Computed values

## (001)-oriented AlPO₄ surface (P2₁), slab thickness = 4.5 Å
DFT (PBEsol) results
surface energy: 0.46 J/m2

## (001)-oriented Nb₂CN surface (Pmmn), slab thickness = 12.5 Å
PET-OMAD-S (machine-learned potential) results
surface energy: 2.01 J/m2

## ScTe2Sb3Se (R3m), (11-20) surface, 4.2 Å film
r2SCAN+D3(BJ)-ATM results
remark: doubtful: it includes the strain energy of another functional's geometry
surface energy: 0.09 J/m2

## FeB-type TiSi (Pnma), (001) surface, 14.9 Å film
DFT (r2SCAN) results
remark: doubtful: it includes the strain energy of another functional's geometry
surface energy: 2.58 J/m2